First-principles data

| Formula | Symmetry | Method | Average Ba Bader charge [e] | Average Hg Bader charge [e] | Average Ge Bader charge [e] | Average Se Bader charge [e] |
|---|---|---|---|---|---|---|
| BaHgGeSe4 | Ama2 | r2SCAN+rVV10 | 1.50 | 0.44 | 1.05 | -0.75 |